Computed values

## Cu2Be4O5 (C2)
r²SCAN+U results
bulk modulus: 168 GPa